DFT results

| crystal | functional | remark | energy change of the surface reaction, each species adsorbed on its own [eV] |
|---|---|---|---|
| the reaction SiCl3CH2CHCH2* → SiCl2CH2CHCH2* + Cl* on Si-terminated NiSi2(111) | rev-vdW-DF2 | not checked against measurements | -0.85 |
| reaction Al(Cp)* → Al* + (Cp)* on Al-terminated Al3Ti(110) | r²SCAN+rVV10//rev-vdW-DF2 | this method puts whole depositions too far uphill | 0.59 |